DFT results

formula  space group  functional  result
tetragonal Ni9SnSb2  P4/mmm  r²SCAN  Ni 3d orbital occupancy per atom 8.9; occupied Ni 3d band centre relative to EF -2.05 eV; Sn 5s orbital occupancy per atom 1.5; occupied Sn 5s band centre relative to EF -8.83 eV; Sn 5p orbital occupancy per atom 3.0; occupied Sn 5p band centre relative to EF -4.75 eV
tetragonal Sc3PtAg2  P4/mmm  r²SCAN  Sc 3d orbital occupancy per atom 1.8; occupied Sc 3d band centre relative to EF -2.21 eV; Pt 5d orbital occupancy per atom 9.0; occupied Pt 5d band centre relative to EF -3.87 eV; Ag 4d orbital occupancy per atom 9.7; occupied Ag 4d band centre relative to EF -5.35 eV
AgC2S2O6F6  P-1  r2SCAN+rVV10  O 2p orbital occupancy per atom 4.8; band center ε_2p − E_VBM of occupied O states -3.40 eV; F 2p orbital occupancy per atom 5.1; band center ε_2p − E_VBM of occupied F states -5.45 eV
cubic Sr2PtZrO6  Fm-3m  r²SCAN  Pt 5d orbital occupancy per atom 7.5; band center ε_5d − E_VBM of occupied Pt states -4.03 eV; Zr 4d orbital occupancy per atom 2.0; band center ε_4d − E_VBM of occupied Zr states -4.18 eV; O 2p orbital occupancy per atom 5.1; band center ε_2p − E_VBM of occupied O states -3.25 eV
tetragonal HfRuPt2  P4/mmm  r²SCAN  Hf 5d orbital occupancy per atom 3.0; occupied Hf 5d band centre relative to EF -3.27 eV; Ru 4d orbital occupancy per atom 7.4; occupied Ru 4d band centre relative to EF -2.12 eV; Pt 5d orbital occupancy per atom 8.8; occupied Pt 5d band centre relative to EF -3.96 eV
CsCdTiCl6  C2  r2SCAN+U+rVV10  Cs 5p orbital occupancy per atom 6.0; band center ε_5p − E_VBM of occupied Cs states -7.39 eV; Cd 4d orbital occupancy per atom 10; band center ε_4d − E_VBM of occupied Cd states -7.81 eV; Ti 3d orbital occupancy per atom 2.4; band center ε_3d − E_VBM of occupied Ti states -2.38 eV
tetragonal BaCoIn6  P4/mmm  r²SCAN  Ba 5p orbital occupancy per atom 5.9; occupied Ba 5p band centre relative to EF -14.10 eV; Co 3d orbital occupancy per atom 7.7; occupied Co 3d band centre relative to EF -2.30 eV; In 5s orbital occupancy per atom 1.1; occupied In 5s band centre relative to EF -5.86 eV
hexagonal Zr5Pb3Ge  P63/mcm  r²SCAN  Ge 4s orbital occupancy per atom 1.3; occupied Ge 4s band centre relative to EF -9.00 eV; Ge 4p orbital occupancy per atom 2.9; occupied Ge 4p band centre relative to EF -3.02 eV
triclinic Ce6CoBr10  P-1  r2SCAN+rVV10  Br 4p orbital occupancy per atom 5.3; band center ε_4p − E_VBM of occupied Br states -4.99 eV
triclinic C22H18Cl2N2Pd  P-1  r2SCAN+rVV10  C 2p orbital occupancy per atom 2.9; band center ε_2p − E_VBM of occupied C states -4.98 eV; Cl 3p orbital occupancy per atom 5.5; band center ε_3p − E_VBM of occupied Cl states -1.69 eV
CsN3S2O4  P21/c  r²SCAN  Cs 5p orbital occupancy per atom 6.0; band center ε_5p − E_VBM of occupied Cs states -6.18 eV; N 2p orbital occupancy per atom 3.1; band center ε_2p − E_VBM of occupied N states -4.31 eV; S 3p orbital occupancy per atom 2.3; band center ε_3p − E_VBM of occupied S states -5.42 eV
monoclinic UPu2F8  C2/m  r2SCAN+U  U 6d orbital occupancy per atom 0.9; occupied U 6d band centre relative to EF -8.52 eV; U 5f orbital occupancy per atom 3.2; occupied U 5f band centre relative to EF -1.21 eV; Pu 6d orbital occupancy per atom 0.8; occupied Pu 6d band centre relative to EF -8.40 eV
delafossite CuCoO2  R-3m  r2SCAN+U  Cu 3d orbital occupancy per atom 9.6; band center ε_3d − E_VBM of occupied Cu states -1.78 eV; Co 3d orbital occupancy per atom 7.2; band center ε_3d − E_VBM of occupied Co states -2.93 eV; O 2p orbital occupancy per atom 5.0; band center ε_2p − E_VBM of occupied O states -4.98 eV
tetragonal SrSnN  P4/nmm  r²SCAN  Sn 5s orbital occupancy per atom 1.4; occupied Sn 5s band centre relative to EF -7.41 eV; Sn 5p orbital occupancy per atom 2.3; occupied Sn 5p band centre relative to EF -3.58 eV; N 2p orbital occupancy per atom 4.5; occupied N 2p band centre relative to EF -2.65 eV
monoclinic Mg3Ga2Sn2  C2/m  r²SCAN  Sn 5p orbital occupancy per atom 3.5; occupied Sn 5p band centre relative to EF -2.51 eV
tetragonal CeMn2Ge2  I4/mmm  r²SCAN  Ge 4s orbital occupancy per atom 1.4; occupied Ge 4s band centre relative to EF -9.01 eV; Ge 4p orbital occupancy per atom 3.2; occupied Ge 4p band centre relative to EF -2.92 eV
Cs2CeGe2O6  R-3m  r2SCAN+U  Ge 4s orbital occupancy per atom 0.8; band center ε_4s − E_VBM of occupied Ge states -7.04 eV; Ge 4p orbital occupancy per atom 1.4; band center ε_4p − E_VBM of occupied Ge states -3.86 eV; O 2p orbital occupancy per atom 4.9; band center ε_2p − E_VBM of occupied O states -2.31 eV
SrPt3Au2  P6/mmm  r²SCAN  Pt 5d orbital occupancy per atom 9.1; occupied Pt 5d band centre relative to EF -2.75 eV; Au 5d orbital occupancy per atom 9.7; occupied Au 5d band centre relative to EF -4.45 eV
monoclinic BiMnSe2I  C2/m  r2SCAN+rVV10  Bi 6s orbital occupancy per atom 1.9; band center ε_6s − E_VBM of occupied Bi states -10.59 eV; Bi 6p orbital occupancy per atom 2.3; Mn 3d orbital occupancy per atom 5.3; band center ε_3d − E_VBM of occupied Mn states -2.91 eV; Se 4p orbital occupancy per atom 4.7
rhombohedral Pd4InAl3  R3  r²SCAN  Al 3p orbital occupancy per atom 2.1; occupied Al 3p band centre relative to EF -3.77 eV
monoclinic C6H2Br2Cl3NO  P21/c  r2SCAN+rVV10  N 2p orbital occupancy per atom 3.5; band center ε_2p − E_VBM of occupied N states -6.28 eV; Br 4p orbital occupancy per atom 5.0; band center ε_4p − E_VBM of occupied Br states -2.76 eV; Cl 3p orbital occupancy per atom 5.0; band center ε_3p − E_VBM of occupied Cl states -3.16 eV
monoclinic C10H14AgNO6S  P21  r2SCAN+rVV10  N 2p orbital occupancy per atom 4.1; band center ε_2p − E_VBM of occupied N states -5.95 eV; H 1s orbital occupancy per atom 0.5; band center ε_1s − E_VBM of occupied H states -7.20 eV; S 3p orbital occupancy per atom 1.3; band center ε_3p − E_VBM of occupied S states -7.48 eV
cubic CoNiZnGe  F-43m  r²SCAN  Co 3d orbital occupancy per atom 8.0; occupied Co 3d band centre relative to EF -2.27 eV; Ni 3d orbital occupancy per atom 9.0; occupied Ni 3d band centre relative to EF -2.38 eV; Zn 3d orbital occupancy per atom 10; occupied Zn 3d band centre relative to EF -7.91 eV
tetragonal TaMn2Ga5  I4/mmm  r²SCAN  Ga 4p orbital occupancy per atom 2.2; occupied Ga 4p band centre relative to EF -4.59 eV
monoclinic CoGeS  P21  r²SCAN  S 3p orbital occupancy per atom 4.4; band center ε_3p − E_VBM of occupied S states -4.61 eV
tetragonal NbNiRhGa  I-4m2  r²SCAN  Ga 4s orbital occupancy per atom 1.1; occupied Ga 4s band centre relative to EF -7.74 eV; Ga 4p orbital occupancy per atom 2.5; occupied Ga 4p band centre relative to EF -3.73 eV
monoclinic SrAu3Si2  C2/m  r²SCAN  Au 5d orbital occupancy per atom 9.6; occupied Au 5d band centre relative to EF -5.10 eV; Si 3p orbital occupancy per atom 3.3; occupied Si 3p band centre relative to EF -3.63 eV
TiTa2Nb5  I4/mmm  r²SCAN  Ti 3d orbital occupancy per atom 2.8; occupied Ti 3d band centre relative to EF -1.20 eV; Ta 5d orbital occupancy per atom 4.0; occupied Ta 5d band centre relative to EF -1.71 eV; Nb 4d orbital occupancy per atom 4.3; occupied Nb 4d band centre relative to EF -1.64 eV
orthorhombic Hf5TaRu6  Immm  r²SCAN  Hf 5d orbital occupancy per atom 2.9; occupied Hf 5d band centre relative to EF -3.41 eV; Ta 5d orbital occupancy per atom 3.7; occupied Ta 5d band centre relative to EF -3.58 eV; Ru 4d orbital occupancy per atom 7.3; occupied Ru 4d band centre relative to EF -3.28 eV
orthorhombic La5NiTe2  Pbam  r2SCAN+rVV10  Te 5s orbital occupancy per atom 1.6; occupied Te 5s band centre relative to EF -12.24 eV; Te 5p orbital occupancy per atom 4.3; occupied Te 5p band centre relative to EF -4.08 eV
rhombohedral Sc3NbCo8  R3m  r²SCAN  Sc 3d orbital occupancy per atom 2.0; occupied Sc 3d band centre relative to EF -2.28 eV; Nb 4d orbital occupancy per atom 4.4; occupied Nb 4d band centre relative to EF -2.62 eV; Co 3d orbital occupancy per atom 7.8; occupied Co 3d band centre relative to EF -2.50 eV
tetragonal Mn2Ni9Sn  P4/mmm  r²SCAN  Sn 5p orbital occupancy per atom 3.1; occupied Sn 5p band centre relative to EF -4.65 eV